Relaxed structures from a DFT study of Mo on Al's site in Al2O3 (R-3c)

They can include metastable forms and reference structures, such as a clean host or a free molecule. Learned potentials proposed many of the starting structures, and made any amorphous part.

A periodic cell (Al75MoO114, charge -2, net moment 1 μB), relaxed in HSE06:
190
Lattice="4.7596 10.9917 -4.3321 7.1393 -9.6178 -4.3321 -11.8989 -1.374 -4.3321" pbc="T T T"
O 0.838 1.373 -11.824
Al 0 0.007 -11.06
Al 2.379 1.374 -10.793
Al 0.009 -2.738 -10.594
Al -2.376 1.375 -10.585
O 1.658 -2.856 -9.755
O -0.735 -1.267 -9.751
O 6.224 -0.002 -9.753
O -0.923 4.113 -9.754
O -3.108 -5.355 -9.747
O -0.914 -4.107 -9.739
O -3.108 -2.848 -9.75
O 4.055 -1.288 -9.708
O -3.301 -0.002 -9.746
O 1.444 -0.001 -9.746
O -0.764 1.255 -9.707
O 4.037 1.252 -9.748
O -3.109 2.86 -9.745
O 1.656 2.872 -9.747
O -3.102 5.373 -9.748
Al -4.76 -5.519 -8.906
Al 0.012 -5.493 -8.885
Al -2.371 -1.369 -8.902
Al 7.13 -1.366 -8.902
Al 2.379 -1.348 -8.929
Al 0.022 2.736 -8.927
Al 4.738 2.736 -8.931
Al -4.752 2.751 -8.904
Al -2.384 6.857 -8.884
Al -4.701 -8.315 -8.403
Al -2.369 -4.124 -8.425
Al 2.378 -4.11 -8.429
Al -4.751 -0.006 -8.438
Al 0.016 0.005 -8.429
Al 4.748 0.014 -8.431
Al 9.516 0.011 -8.424
Al -2.369 4.117 -8.429
Al 2.375 4.107 -8.432
Al -4.727 8.331 -8.4
O -6.417 -8.355 -7.576
O -4.031 -6.762 -7.597
O 0.731 -6.753 -7.577
O -6.214 -5.504 -7.584
O -1.453 -5.475 -7.567
O 3.287 -5.485 -7.581
O -4.011 -4.251 -7.582
O 0.732 -4.23 -7.581
O 5.482 -4.224 -7.59
O -6.312 -2.69 -7.59
O -1.653 -2.638 -7.584
O 3.108 -2.642 -7.58
O 7.862 -2.618 -7.583
O -3.821 -1.376 -7.582
O 0.914 -1.4 -7.61
O 5.684 -1.364 -7.577
O 10.446 -1.349 -7.581
O -6.389 -0.122 -7.607
O -1.645 -0.118 -7.576
O 3.102 -0.119 -7.591
O 7.87 -0.111 -7.584
O -4.022 1.486 -7.59
O 0.726 1.495 -7.588
O 5.52 1.496 -7.619
O 10.227 1.48 -7.565
O -1.464 2.75 -7.578
O -6.177 2.779 -7.585
O 3.312 2.752 -7.594
O 8.057 2.751 -7.582
O -4.014 4.018 -7.58
O 0.709 4.03 -7.609
O 5.495 4.018 -7.581
O -6.406 5.615 -7.584
O -1.651 5.602 -7.58
O 3.099 5.607 -7.578
O -3.835 6.864 -7.574
O 0.92 6.872 -7.584
O -6.408 8.135 -7.596
O -1.636 8.117 -7.565
O -1.612 -8.282 -7.492
O -3.989 9.658 -7.491
Al -7.133 -6.88 -6.745
Al -2.375 -6.873 -6.729
Al 2.368 -6.869 -6.747
Al -4.711 -2.773 -6.741
Al -0.004 -2.747 -6.745
Al 4.76 -2.744 -6.742
Al 9.517 -2.694 -6.74
Al -7.063 1.395 -6.745
Al -2.379 1.37 -6.741
Al 2.387 1.378 -6.724
Al 7.14 1.372 -6.746
Al -4.755 5.506 -6.745
Al 0.001 5.497 -6.745
Al 4.755 5.498 -6.743
Al -2.386 9.614 -6.728
Al 2.366 -9.613 -6.262
Al -4.757 -5.509 -6.262
Al -0.002 -5.499 -6.254
Al 4.739 -5.491 -6.256
Al -7.077 -1.465 -6.275
Al -2.379 -1.368 -6.258
Al 2.375 -1.394 -6.286
Al 7.134 -1.375 -6.257
Al -9.478 2.846 -6.276
Al -4.744 2.765 -6.257
Al -0.02 2.759 -6.282
Al 4.784 2.765 -6.29
Al 7.147 6.85 -6.257
Al -2.383 6.873 -6.252
Al 2.383 6.867 -6.259
Al -9.528 -0.002 -5.918
O 1.576 0.037 -5.509
O -7.802 0.1 -5.483
O -10.468 1.442 -5.48
O 3.957 1.354 -5.533
O 1.617 2.733 -5.504
O 4.012 -9.729 -5.406
O 1.644 -8.125 -5.426
O 6.38 -8.135 -5.372
O 3.824 -6.87 -5.417
O -0.912 -6.834 -5.378
O -3.111 -5.6 -5.42
O 1.651 -5.605 -5.415
O 6.391 -5.601 -5.432
O -5.48 -4.026 -5.405
O -0.733 -4.011 -5.414
O 4.028 -4.014 -5.415
O -8.045 -2.773 -5.368
O -3.294 -2.754 -5.418
O 1.455 -2.764 -5.424
O 6.224 -2.762 -5.424
O -5.465 -1.5 -5.415
O -0.745 -1.498 -5.42
O 4.039 -1.503 -5.428
O -3.127 0.113 -5.424
O 6.427 0.105 -5.421
O -5.667 1.388 -5.431
O -0.943 1.371 -5.423
O -3.111 2.641 -5.415
O 6.429 2.646 -5.425
O -7.855 2.663 -5.375
O -5.483 4.246 -5.416
O -0.744 4.245 -5.423
O 4.04 4.254 -5.427
O -3.302 5.496 -5.413
O 1.455 5.515 -5.423
O 6.222 5.497 -5.415
O -0.728 6.761 -5.413
O 4.039 6.774 -5.425
O 6.414 8.334 -5.43
O 1.64 8.351 -5.418
O 3.81 9.604 -5.413
Al 4.751 -8.234 -4.553
Al -2.384 -4.132 -4.571
Al 2.379 -4.128 -4.572
Al -4.781 0.011 -4.573
Al -0.001 -0.006 -4.572
Al 4.752 0 -4.591
Al -2.386 4.127 -4.572
Al 2.38 4.127 -4.584
Al 4.779 8.257 -4.573
Al 2.371 -6.875 -4.099
Al -4.769 -2.756 -4.092
Al -0.015 -2.759 -4.105
Al 4.772 -2.748 -4.091
Al -7.233 1.356 -4.068
Al -2.387 1.364 -4.093
Al -0.003 5.513 -4.105
Al 4.755 5.509 -4.094
Mo 2.4 1.365 -4.038
O 0.917 -4.131 -3.259
O -1.665 -2.874 -3.25
O 3.113 -2.908 -3.252
O 0.694 -1.289 -3.268
O -1.554 -0.057 -3.258
O -6.222 0.001 -3.265
O -4.04 1.264 -3.253
O -1.696 2.88 -3.253
O 0.918 4.162 -3.271
O 3.106 5.493 -3.26
O 3.107 -5.401 -3.248
O -4.057 -1.27 -3.25
O 3.468 -0.26 -3.196
O 0.436 1.244 -3.193
O 3.239 3.122 -3.199
Al -2.428 -1.403 -2.408
Al 2.348 -1.445 -2.417
Al -0.045 2.806 -2.425
Al -0.11 -0.012 -1.943
O 1.603 -0.17 -1.146

A periodic cell (Al75MoO114, charge -3, net moment 2 μB), relaxed in HSE06:
190
Lattice="4.7596 10.9917 -4.3321 7.1393 -9.6178 -4.3321 -11.8989 -1.374 -4.3321" pbc="T T T"
Al 0.006 0.016 -11.089
Al -0.004 -2.744 -10.6
Al -2.367 1.392 -10.586
Al 2.386 1.391 -10.574
O 1.65 -2.855 -9.75
O 6.231 -0.012 -9.764
O 4.073 1.236 -9.789
O -0.972 4.123 -9.782
O -3.084 -5.339 -9.699
O -0.906 -4.107 -9.731
O -3.102 -2.843 -9.741
O -0.717 -1.259 -9.744
O 4.035 -1.27 -9.748
O -3.293 0.003 -9.746
O 1.466 0.001 -9.747
O -0.724 1.265 -9.744
O -3.135 2.857 -9.75
O 1.665 2.85 -9.673
O -3.126 5.382 -9.743
Al 4.803 2.763 -8.995
Al -4.753 -5.479 -8.89
Al -0.006 -5.495 -8.906
Al -2.369 -1.372 -8.909
Al 2.387 -1.369 -8.906
Al 7.136 -1.372 -8.9
Al -4.772 2.742 -8.908
Al -0.041 2.774 -8.879
Al -2.374 6.855 -8.903
Al -4.769 -8.197 -8.502
Al -2.375 -4.127 -8.41
Al 2.381 -4.12 -8.429
Al -4.768 -0.01 -8.431
Al 0.006 0.015 -8.428
Al 4.781 0.018 -8.431
Al 9.541 -0.018 -8.424
Al -2.396 4.113 -8.431
Al -4.751 8.251 -8.414
Al 2.304 3.934 -8.037
O 3.519 2.618 -7.75
O 0.531 4.151 -7.763
O -3.826 -9.607 -7.576
O 0.763 -6.752 -7.607
O -4.026 -6.749 -7.552
O -6.223 -5.461 -7.563
O -1.437 -5.492 -7.581
O 3.304 -5.487 -7.593
O -4.038 -4.211 -7.59
O 0.737 -4.231 -7.586
O 5.477 -4.217 -7.592
O -6.402 -2.632 -7.582
O -1.65 -2.641 -7.578
O 3.109 -2.635 -7.589
O 7.865 -2.601 -7.568
O -3.841 -1.38 -7.584
O 0.923 -1.374 -7.586
O 5.682 -1.367 -7.583
O 10.441 -1.391 -7.552
O -6.418 -0.108 -7.586
O -1.659 -0.126 -7.599
O 3.122 -0.125 -7.602
O 7.888 -0.115 -7.578
O -4.046 1.48 -7.592
O 0.717 1.476 -7.565
O 5.594 1.457 -7.622
O 10.239 1.472 -7.552
O -6.223 2.74 -7.579
O -1.504 2.737 -7.613
O 8.073 2.753 -7.585
O -4.047 4.009 -7.583
O 5.541 4.015 -7.591
O -6.414 5.603 -7.589
O -1.703 5.623 -7.577
O -3.853 6.876 -7.573
O 0.913 6.863 -7.57
O -6.412 8.132 -7.583
O -1.649 8.13 -7.581
O -4.014 9.726 -7.565
O -1.63 -8.352 -7.543
O -6.42 -8.347 -7.55
O 3.09 5.538 -7.549
Al 2.407 -6.865 -6.752
Al -2.383 1.38 -6.774
Al -7.128 -6.861 -6.746
Al -4.763 -2.755 -6.736
Al 0.004 -2.755 -6.743
Al 9.522 -2.758 -6.726
Al 4.759 -2.744 -6.739
Al -7.166 1.371 -6.745
Al 2.463 1.386 -6.734
Al 7.177 1.366 -6.744
Al -4.774 5.493 -6.747
Al -0.05 5.5 -6.739
Al 4.767 5.461 -6.724
Al -2.37 9.619 -6.743
Al -2.369 -6.85 -6.627
Al 2.407 -9.633 -6.273
Al -4.751 -5.507 -6.254
Al 0.013 -5.505 -6.269
Al -7.137 -1.39 -6.262
Al -2.396 -1.383 -6.263
Al 2.376 -1.364 -6.261
Al 7.147 -1.364 -6.252
Al -4.774 2.743 -6.266
Al 4.811 2.721 -6.313
O 1.946 3.123 -6.274
Al 7.137 6.85 -6.263
Al -2.397 6.875 -6.259
Al 4.817 -5.501 -6.244
Al -9.542 2.779 -6.249
Al 2.363 6.837 -6.237
Al 0.114 2.714 -6.103
O -0.857 -6.867 -5.47
O -3.112 -5.568 -5.469
O -3.155 0.1 -5.455
O -0.998 1.32 -5.472
O 3.881 1.387 -5.499
O 4.024 -9.737 -5.405
O 1.689 -8.132 -5.449
O 3.84 -6.862 -5.422
O 1.671 -5.605 -5.431
O 6.383 -5.533 -5.354
O -5.483 -4.017 -5.403
O -0.723 -4.03 -5.409
O 4.037 -4.001 -5.426
O -8.024 -2.786 -5.418
O -3.301 -2.755 -5.409
O 1.465 -2.771 -5.446
O 6.216 -2.727 -5.416
O -10.099 -1.513 -5.371
O -5.49 -1.494 -5.417
O -0.734 -1.515 -5.439
O 4.024 -1.477 -5.418
O -7.851 0.11 -5.409
O 1.658 0.139 -5.442
O 6.414 0.113 -5.408
O -5.684 1.371 -5.422
O -7.862 2.637 -5.411
O -3.131 2.64 -5.43
O 6.433 2.628 -5.425
O -5.495 4.238 -5.424
O -0.745 4.245 -5.426
O 4.081 4.209 -5.407
O -3.315 5.497 -5.421
O 1.429 5.493 -5.385
O 6.225 5.492 -5.414
O 4.027 6.731 -5.414
O -0.751 6.765 -5.411
O 1.615 8.32 -5.416
O 6.42 8.336 -5.414
O 3.759 9.521 -5.384
O 6.324 -8.046 -5.313
O -10.39 1.418 -5.345
Al -0.01 -0.025 -4.654
Al 2.309 3.931 -4.671
Al -2.393 -4.188 -4.57
Al 2.396 -4.125 -4.586
Al -4.77 -0.008 -4.581
Al 4.713 0.054 -4.595
Al -2.388 4.126 -4.581
Al 4.751 8.241 -4.592
Al 4.747 -8.25 -4.543
Al -9.5 0.031 -4.542
O 0.955 2.473 -4.439
Al 2.403 -6.861 -4.104
Al -4.749 -2.758 -4.087
Al -0.01 -2.809 -4.097
Al 4.772 -2.732 -4.096
Al -7.137 1.386 -4.09
Al -2.398 1.358 -4.141
Al 0.012 5.529 -4.071
Al 4.719 5.474 -4.089
Al 2.057 1.233 -3.669
O 3.124 -5.382 -3.259
O 0.928 -4.165 -3.257
O -1.656 -2.917 -3.251
O 3.121 -2.883 -3.257
O 0.789 -1.408 -3.305
O -1.572 -0.074 -3.339
O -6.204 0 -3.261
O -4.024 1.259 -3.267
O -1.675 2.875 -3.296
O -4.032 -1.277 -3.245
O 3.333 -0.043 -3.241
O 3.081 2.831 -3.236
O 3.125 5.388 -3.213
O 0.891 4.319 -3.074
Al 0.094 2.68 -2.783
Al -2.356 -1.412 -2.373
Al 2.401 -1.424 -2.394
Mo 0.121 0.251 -2.171

A periodic cell (Al75MoO114, charge -4, net moment 1 μB), relaxed in HSE06:
190
Lattice="4.7596 10.9917 -4.3321 7.1393 -9.6178 -4.3321 -11.8989 -1.374 -4.3321" pbc="T T T"
O 0.836 1.377 -11.814
Al -0.001 0.007 -11.061
Al 2.379 1.374 -10.796
Al 0.011 -2.737 -10.593
Al -2.378 1.377 -10.585
O 1.662 -2.857 -9.757
O -0.735 -1.265 -9.75
O 1.443 -0.001 -9.751
O 6.222 -0.003 -9.75
O 4.039 1.251 -9.751
O 1.656 2.873 -9.751
O -0.927 4.111 -9.757
O -3.106 -5.346 -9.739
O -0.911 -4.096 -9.725
O -3.111 -2.842 -9.745
O 4.057 -1.291 -9.71
O -3.301 -0.002 -9.745
O -0.768 1.254 -9.71
O -3.113 2.861 -9.746
O -3.102 5.373 -9.748
Al -4.759 -5.521 -8.906
Al 0.013 -5.493 -8.883
Al -2.368 -1.368 -8.897
Al 7.128 -1.366 -8.897
Al 2.381 -1.347 -8.933
Al 0.022 2.733 -8.933
Al 4.735 2.736 -8.933
Al -4.759 2.753 -8.904
Al -2.385 6.858 -8.883
Al -4.693 -8.317 -8.413
Al -2.366 -4.124 -8.42
Al 2.381 -4.112 -8.431
Al -4.745 -0.014 -8.438
Al 0.018 0.003 -8.43
Al 4.747 0.016 -8.43
Al 9.514 0.014 -8.42
Al -2.373 4.116 -8.431
Al 2.372 4.105 -8.43
Al -4.729 8.339 -8.413
O -6.419 -8.353 -7.573
O -4.032 -6.759 -7.59
O 0.734 -6.752 -7.573
O -6.213 -5.502 -7.583
O -1.451 -5.472 -7.559
O 3.287 -5.486 -7.581
O -4.003 -4.253 -7.574
O 0.735 -4.231 -7.579
O 5.483 -4.221 -7.594
O -6.283 -2.708 -7.579
O -1.648 -2.638 -7.579
O 3.114 -2.647 -7.583
O 7.857 -2.608 -7.58
O -3.809 -1.379 -7.58
O 0.915 -1.412 -7.628
O 5.683 -1.362 -7.577
O 10.444 -1.339 -7.574
O -6.357 -0.136 -7.6
O -1.643 -0.118 -7.577
O 3.105 -0.122 -7.607
O 7.868 -0.108 -7.579
O -4.019 1.484 -7.594
O 0.72 1.494 -7.607
O 5.525 1.5 -7.629
O 10.224 1.48 -7.559
O -1.471 2.749 -7.583
O -6.173 2.773 -7.585
O 3.312 2.751 -7.607
O 8.056 2.753 -7.579
O -4.015 4.019 -7.581
O 0.698 4.035 -7.629
O 5.495 4.021 -7.583
O -6.408 5.615 -7.583
O -1.653 5.601 -7.579
O 3.097 5.604 -7.577
O -3.836 6.863 -7.573
O 0.919 6.869 -7.579
O -6.409 8.133 -7.59
O -1.635 8.115 -7.559
O -1.606 -8.282 -7.482
O -3.99 9.654 -7.482
Al -7.088 1.356 -6.775
Al -7.134 -6.877 -6.749
Al -2.374 -6.872 -6.729
Al 2.37 -6.87 -6.749
Al -4.7 -2.774 -6.736
Al 0.002 -2.743 -6.744
Al 4.765 -2.747 -6.738
Al 9.512 -2.683 -6.736
Al -2.383 1.369 -6.738
Al 2.379 1.375 -6.707
Al 7.134 1.375 -6.744
Al -4.756 5.505 -6.749
Al 0.002 5.491 -6.744
Al 4.755 5.501 -6.738
Al -2.386 9.614 -6.729
Al 2.364 -9.613 -6.261
Al -4.756 -5.51 -6.261
Al 0.001 -5.498 -6.252
Al 4.749 -5.495 -6.257
Al -7.073 -1.472 -6.275
Al 2.389 -1.402 -6.293
Al -4.755 2.757 -6.257
Al -0.031 2.754 -6.294
Al 4.779 2.772 -6.294
Al -9.468 2.855 -6.275
Al -2.384 6.871 -6.252
Al 7.144 6.861 -6.257
Al -2.369 -1.366 -6.249
Al 7.126 -1.367 -6.249
Al 2.38 6.856 -6.249
Al -9.52 0 -5.96
O 1.585 0.014 -5.559
O 3.955 1.367 -5.561
O 1.597 2.743 -5.561
O -10.304 -1.548 -5.458
O -7.786 0.095 -5.458
O -10.468 1.454 -5.458
O 4.002 -9.732 -5.394
O 1.643 -8.123 -5.425
O 6.376 -8.139 -5.355
O 3.823 -6.87 -5.417
O -0.911 -6.831 -5.378
O -3.109 -5.6 -5.418
O 1.653 -5.604 -5.414
O 6.394 -5.601 -5.431
O -5.473 -4.033 -5.393
O -0.732 -4.01 -5.413
O 4.032 -4.016 -5.416
O -8.039 -2.774 -5.354
O -3.287 -2.755 -5.413
O 1.458 -2.769 -5.429
O 6.228 -2.763 -5.425
O -5.458 -1.507 -5.407
O -0.734 -1.493 -5.421
O 4.048 -1.505 -5.433
O -3.129 0.11 -5.425
O 6.418 0.112 -5.42
O -5.668 1.386 -5.431
O -0.949 1.368 -5.434
O -3.116 2.638 -5.416
O 6.428 2.649 -5.429
O -7.857 2.67 -5.354
O -5.483 4.246 -5.416
O -0.749 4.243 -5.43
O 4.038 4.259 -5.434
O -3.302 5.493 -5.414
O 1.453 5.504 -5.42
O 6.221 5.501 -5.416
O -0.728 6.761 -5.412
O 4.038 6.777 -5.425
O 1.636 8.346 -5.413
O 6.413 8.338 -5.431
O 3.803 9.602 -5.408
Al 4.751 -8.233 -4.551
Al -2.382 -4.135 -4.565
Al 2.383 -4.125 -4.572
Al -4.783 0.012 -4.574
Al 0.055 0.023 -4.582
Al 4.71 0.038 -4.582
Al -2.385 4.121 -4.572
Al 2.371 4.061 -4.582
Al 4.781 8.258 -4.574
Al 2.37 -6.873 -4.099
Al -4.77 -2.758 -4.088
Al -0.02 -2.754 -4.105
Al 4.774 -2.73 -4.083
Al -7.237 1.354 -4.081
Al -2.373 1.353 -4.083
Al 0.004 5.516 -4.105
Al 4.737 5.5 -4.083
Mo 2.38 1.375 -4.029
O 0.914 -4.132 -3.262
O 3.107 -2.91 -3.253
O 0.68 -1.296 -3.268
O -6.219 0.002 -3.258
O -4.039 1.262 -3.251
O -1.695 2.886 -3.253
O 0.916 4.182 -3.268
O 3.107 -5.402 -3.249
O -1.67 -2.882 -3.248
O -4.063 -1.276 -3.242
O 3.513 -0.303 -3.198
O -1.584 -0.075 -3.247
O 0.36 1.23 -3.199
O 3.265 3.195 -3.198
O 3.106 5.532 -3.247
Al -2.433 -1.412 -2.404
Al 2.338 -1.41 -2.442
Al -0.01 2.802 -2.443
Al -0.119 -0.009 -1.944
